DFT results

## ordered MoSe0.5Te1.5 [Cm, monoclinic], sheet, 1 layer
r2SCAN+rVV10 results
E_form: -0.33 eV/atom

## H4MnS2Cl2 [C2/m, monoclinic]
rev-vdW-DF2 results
E_form: -0.46 eV/atom

## InGaSe3 [C2/m]
rVV10 results
E_form: -0.45 eV/atom

## Hf5TiN5 [C2/m]
SCAN+rVV10 results
remark: doubtful: it includes the strain energy of another functional's geometry
E_form: -1.84 eV/atom

## InAlS3 [R3c, rhombohedral]
PET-OMat-S (machine-learned potential) results
E_form: -0.74 eV/atom

## Sr3HfAl2O9 [P-3m1]
DFT-r2SCAN results
E_form: -3.10 eV/atom

## Mg2Cd4Y3Ag3 [Imm2, orthorhombic]
optB88-vdW results
remark: doubtful: it includes the strain energy of another functional's geometry
E_form: -0.28 eV/atom

## Zr3Sc5Pb8 [Cm, monoclinic]
DFT-HSE06 results
remark: doubtful: it includes the strain energy of another functional's geometry
E_form: -0.33 eV/atom

## Ba2CuGa3Ge4 [P-4m2]
BEEF-vdW results
remark: doubtful: it includes the strain energy of another functional's geometry
E_form: -0.33 eV/atom

## V3FeMn2Ge2N2 [Fmm2, orthorhombic]
SevenNet-0 (machine-learned potential) results
E_form: -0.51 eV/atom

## Mg3Au2Ag2 [R-3m, rhombohedral]
r2SCAN+SOC results
remark: doubtful: it includes the strain energy of another functional's geometry
E_form: -0.39 eV/atom

## Cs2TaCl6 [P-3m1, trigonal]
DFT-PBEsol results
E_form: -1.70 eV/atom
measured: Cs2TaCl6 (Fm-3m): formation enthalpy -1711 kJ/mol (single crystal, 298 K)

## Al2SiSe [I-42d, tetragonal]
DFT-PBEsol results
E_form: -0.26 eV/atom

## W3S4Te2 [Cm, monoclinic], sheet, 1 layer
rVV10 results
E_form: -0.46 eV/atom

## La2S3 [R-3c, rhombohedral]
DFT (LDA) results
E_form: -2.21 eV/atom
measured: La2S3 (phase not stated): formation enthalpy -1221.7 kJ/mol, or -2.5325 eV/atom (298 K)

## In2GaAlN2P2 [Pm, monoclinic]
DFT-PBEsol results
E_form: -0.22 eV/atom